DFT results

Task: estimate the DFT (LDA) result for orthorhombic NiCoIrNb (space group Pmmm).
Answer: ΔH$_f$ -0.40 eV per atom

Q: What does r2SCAN+rVV10 give for hexagonal Pt$_2$Si (space group P6$_3$/mmc) (pressure: 4 GPa)?
A: The DOS near E$_F$ (about ±0.2 eV) is 0.379 states/eV per atom.